Calculated properties

Compound; Space group; Case; Theory; Remark; Result
Br-covered InP(110) at a coverage of 10.9 Br atoms/nm², starting from the clean surface; -; reaction HBr(g) → Br(surface) + 1/2 H2(g), surface unit cell of 1.47 nm²; r²SCAN+rVV10; "this method missed its lab check on metals; a rebuilt layer, which a real surface needn't reach"; mean reaction energy (from zero up to this coverage) -0.91 eV
polar orthorhombic HfO2; Pca21, orthorhombic; substitutional Y impurity at the Hf site adjacent to an interstitial H atom, lowest-energy configuration for each charge state; DFT-HSE06; not checked against measurements; "transition level above valence band (0/-2) 4.08 eV; pressure coefficient of the transition level's height above the valence band (0/-2) 6 meV/GPa; pressure coefficient of the transition level's depth below the conduction band (0/-2) 3 meV/GPa"
reaction Rh(acac)(CO)2* + O* → Rh(CH3C(O)CHC(CH2)O)(CO)2* + OH* on Rh(100); -; acac: acetylacetonate; rev-vdW-DF2; this method missed its lab check; activation barrier from the separately adsorbed reactants 0.92 eV
the reaction AlH(CH3)2* → AlH(CH3)* + CH3* on Al/Rh-terminated RhAl(110) precovered with 3.0 CH2CHCH2 per nm²; -; 1.01 nm² cell; r²SCAN+rVV10//rev-vdW-DF2; this method puts whole depositions too far uphill; reaction energy (each species adsorbed separately) 0.10 eV
polar orthorhombic HfO2 (Pca2₁) with N on 3.12% of anion sites, charge-compensated by vacancies on 1.56% of O sites; -; constrained to polar-phase (001) (ε_biaxial = -2%), own most stable orientation, Hf32O61N2 per cell; r²SCAN+rVV10; -; "volume per cation site 33.08 Å³; mean in-plane stress (positive if tensile) -1.5 GPa"
hydroxylated tetragonal SrTiO3(001) surface with SrO termination in reconstructed form, carrying OH that bridge two Sr and lattice OH, after 0.8 OH per nm² were exchanged for F; -; reaction OH(surface) + HF(g) → F(surface) + H2O(g), surface unit cell of 1.21 nm²; RPBE//r²SCAN+rVV10; not checked against measurements; mean reaction energy (from zero up to this coverage) -0.82 eV
an O vacancy with added N near the interface of amorphous La2O3 on amorphous SiO2; -; 1.8 Å into the amorphous La2O3 from interface 1; HISS; "one site in one model; not checked against measurements"; "binding energy (positive if bound) relative to a free N atom (charge 0 before and after) 5.79 eV; binding energy (positive if bound) relative to a free N atom (Fermi level at the CBM of amorphous La2O3) 8.48 eV"
a-InZnO (In:Zn = 1:2); -; "O atom (bonded to 2 In and 1 Zn; to 3 In and 2 Zn without the defect; 3.47 Å from the defect) at an O vacancy holding one H (charge +1; as H on metal; the missing O was bonded to 3 In and 2 Zn; nearest metals Zn at 1.9 Å, In at 2.1 Å, In at 2.5 Å, In at 2.7 Å and Zn at 2.7 Å)"; HSE06 on r²SCAN geometries; "such values missed their lab check; a learned potential made the glass"; quadrupole coupling C_Q of ¹⁷O 2.57 MHz
V_O near the a-La2O3/a-HfO2 interface; -; 0.5 Å into the amorphous HfO2 from interface 1, total charge 0, reaction: the O vacancy + H2 → 2 H on its cations; DFT-r2SCAN; "one path at one site in one model; may include a change elsewhere in the stack; a lower spin state wasn't relaxed; only H's modes are counted; not checked against measurements"; "zero-point correction to the forward barrier (with hydrogen) -0.084 eV; zero-point correction to the forward barrier (with deuterium) -0.059 eV; zero-point correction to the reverse barrier (with hydrogen) -0.022 eV; zero-point correction to the reverse barrier (with deuterium) -0.015 eV; zero-point correction to the reaction energy (with hydrogen) -0.062 eV; zero-point correction to the reaction energy (with deuterium) -0.044 eV"
Mo; Im-3m, cubic; free-standing wire, 1.95 nm across and running along [100],, 60 atoms per unit cell; PBEsol on rescaled r²SCAN geometries; -; density of states at the Fermi level 0.800 states/(eV atom)
hydroxylated α-Al2O3(0001) slab bearing 15.3 bridging OH per square nanometer of surface; -; band of the O-H stretch of weakly hydrogen-bonded OH bonded to two Al (one mode per cell) at the reacting site after the step O-SiMe3* + TiCl4 → O-TiCl3* + SiMe3Cl (earlier: SiMe3(NMe2) binds at O-H and loses NMe2 as HNMe2), 1.4 nm² supercell; r²SCAN+rVV10; "such values missed their lab check in r2SCAN+rVV10; the product may have lower forms"; "harmonic wavenumber 3684 cm-1; harmonic wavenumber with D in place of H 2681 cm-1"
amorphous SiO2/monolayer MoS2 stack; -; "S atom (bonded to 3 Mo at 2.37 to 2.38 Å; 2.8 Å from the defect's centre; 1.5 Å into the monolayer MoS2 from the interface) at an S vacancy with added 2 F (charge -1; spin moment 1 μB; 0.7 Å into the monolayer MoS2 from the interface) in a stack"; PBEsol ΔSCF on HSE06+D3(BJ) geometries; "atoms' shifts narrowly missed their lab check; one small model of the interface; the mean of any spin-split line; includes a wider rearrangement of the stack; atoms move off their sites"; core-level S 2p binding-energy shift (relative to the mean line inside the monolayer MoS2 without the defect) -0.32 eV
gas-phase dissociative ionization e⁻ + Se(OH)(OtBu) → Se(OtBu)⁺ + OH + 2 e⁻; -; -; r²SCAN-D4//ωB97X-D3(BJ); not checked against measurements; thermochemical threshold energy at 0 K 10.83 eV
AlI3* dissociation to AlI2* and I* on the Al/Co-terminated CoAl(110) surface at a preadsorbed CH2CHCH2 coverage of 3.3 nm⁻²; -; 0.91 nm² surface supercell; harmonic transition-state theory on optB88-vdW//rev-vdW-DF2; "the same calculation in rev-vdW-DF2 missed its lab check on clean surfaces' barriers; the barrier may be too high, as the path starts above the reactants' lowest state; the saddle has no imaginary mode on a rigid slab; may be too fast, as any rise to the separated fragments isn't counted"; "log10 of the forward rate constant in s⁻¹ (200 °C) -2.8; log10 of the forward rate constant in s⁻¹ (300 °C) -0.3; log10 of the forward rate constant in s⁻¹ (400 °C) 1.5; log10 of the reaction probability per collision from the gas (300 °C, if the layer doesn't block it) -1.7"
clean Au(111); -; ordered monolayer of the thiol C6H5F9S (R-SH → RS* + ½ H2, R = 1H,1H,2H,2H-perfluorohexyl); optB88-vdW on rev-vdW-DF2 geometries; "this kind of calculation missed its lab check; without the metal adatoms that real thiolates bind; without the herringbone reconstruction"; packing density with the lowest energy per molecule (out of 2.29, 2.75 and 3.43) 2.29 molecules/nm²
gaseous ZrCl4; -; name: zirconium tetrachloride; binary-encounter-Bethe (BEB) theory on G0W0 levels//ωB97X-D3(BJ); not checked against measurements; "total electron-impact ionization cross section at 200 eV 12.8 Å²; total electron-impact ionization cross section at 500 eV 7.38 Å²; total electron-impact ionization cross section at 1000 eV 4.43 Å²"